Calculations on a neutral missing Si atom (next to 3 Nb, 5 Si and 2 W) in NbW2Si6 (C222) (36 atoms per supercell) with DFT-PBEsol yield an electronic density of states near the Fermi level (within about 0.4 eV) of 0.337 states/eV per atom.
With AM05, we obtain for Ga on the In site in CaIn2 (P6_3/mmc) (6.25% Ga-doped, under -2.4% (0001) epitaxial strain) (remark: doubtful: the k-mesh, or the interpolation on it, may be too coarse) an electronic density of states near the Fermi level (within about 0.4 eV) of 0.145 states/eV per atom.
Calculations on ZrNbB4 (Pmmm) with DFT-PBE yield an electronic density of states near the Fermi level (within about 0.4 eV) of 0.262 states/eV per atom, a highest phonon frequency at q = 0 for the cell used in the calculation of 798.1 1/cm and a ΔH_mix relative to ZrB2 (P6/mmm) and NbB2 (P6/mmm) of 2.563 meV per atom.
With DFT (r2SCAN), we obtain for Ni on the Pt site (4-fold site) in Pt2Pd4GeSi2 (Amm2) (1 out of 8) an electronic density of states near the Fermi level (within about 0.4 eV) of 0.211 states/eV per atom.
Calculations on Hf3Ti3N4 (R32) with LAK yield an electronic density of states near the Fermi level (within about 0.4 eV) of 0.435 states/eV per atom.
With optB88-vdW, we obtain for WHfMo2S5Se3 (Pm) an electronic density of states near the Fermi level (within about 0.4 eV) of 0.275 states/eV per atom and a ΔH_mix relative to WMo3S5Se3 (Pm) and WHf3S5Se3 (Pm) of 29.48 meV per atom.
With DFT-PBE, we obtain for Fe3Ag (Pm-3m) an electronic density of states near the Fermi level (within about 0.4 eV) of 0.987 states/eV per atom, an electron spin polarization in an energy window around EF of -65.66 % and a largest single-site spin moment (m_max) of 2.667 μ_B.
With DFT (r2SCAN), we obtain for Au on the Rh site in RhAl3 (P4/mmm) (1 out of 8) an electronic density of states near the Fermi level (within about 0.4 eV) of 0.376 states/eV per atom.
With DFT (LDA), we obtain for ScNbIr6B (F-43m) an electronic density of states near the Fermi level (within about 0.4 eV) of 0.425 states/eV per atom.
With optB88-vdW, we obtain for Sb on the Sn site (next to 4 Ge) in Sn3CGe2 (P3m1) (1 out of 12) an electronic density of states near the Fermi level (within about 0.4 eV) of 0.201 states/eV per atom.
Calculations on a (010) slab of orthorhombic PtSi (t_film = 7.2 Å) with DFT-PBEsol yield an electronic density of states near the Fermi level (within about 0.4 eV) of 0.394 states/eV per atom.
With DFT (r2SCAN), we obtain for pyrite-type IrO2 an electronic density of states near the Fermi level (within about 0.4 eV) of 0.616 states/eV per atom.
Calculations on N substituting for C in Si3C2Ge (Imm2) (10% N) with DFT-PBEsol yield an electronic density of states near the Fermi level (within about 0.4 eV) of 0.103 states/eV per atom.
Calculations on a neutral missing Se atom (site 1 of 2) in W2SeTe3 (Pm) (24 atoms per supercell) with PBE+D3(BJ) yield an electronic density of states near the Fermi level (within about 0.4 eV) of 0.368 states/eV per atom.
Calculations on SnGe3 (P6_3mc) with WC yield an electronic density of states near the Fermi level (within about 0.4 eV) of 0.080 states/eV per atom.
With DFT-PBEsol, we obtain for P substituting for As (site 2 of 2) in Sn4As3 (R-3m) (16.7% P) an electronic density of states near the Fermi level (within about 0.4 eV) of 0.336 states/eV per atom.
With r2SCAN+SOC, we obtain for Sn on the In site (next to 6 Sb) in InSb (Cmcm) (1 out of 12) an electronic density of states near the Fermi level (within about 0.4 eV) of 0.376 states/eV per atom.
Calculations on P substituting for Sn (site 1 of 2) in Sn (P63/mmc) (3.12% P) with DFT (LDA) yield an electronic density of states near the Fermi level (within about 0.4 eV) of 0.130 states/eV per atom.
Calculations on NbW3Si3Ge (Pmm2) with DFT-PBE yield an electronic density of states near the Fermi level (within about 0.4 eV) of 0.610 states/eV per atom.
With DFT (r2SCAN), we obtain for a neutral Sn-on-Au antisite (next to 9 Au and 3 Sn) in Au5Sn (R32) (24-atom cell) (remark: doubtful) an electronic density of states near the Fermi level (within about 0.4 eV) of 0.280 states/eV per atom.
With DFT-PBEsol, we obtain for Sb on the Se site (next to 3 W) in WSnSe4 (P-6m2) (doped with 25% antimony) (remark: doubtful: the average over energy may be far from the value at the Fermi level itself, and can even change the other way) an electronic density of states near the Fermi level (within about 0.4 eV) of 0.380 states/eV per atom.
Calculations on a neutral missing Mo atom (site 2 of 4) in Hf3ZrMo8 (R3m) (36 atoms per supercell) with DFT-PBEsol yield an electronic density of states near the Fermi level (within about 0.4 eV) of 0.725 states/eV per atom.
With DFT (r2SCAN), we obtain for Ag (Fm-3m) an electronic density of states near the Fermi level (within about 0.4 eV) of 0.264 states/eV per atom.
With DFT-PBEsol, we obtain for Sn on the As site in B1 LaAs (doped with 12.5% tin) (remark: doubtful) an electronic density of states near the Fermi level (within about 0.4 eV) of 0.357 states/eV per atom.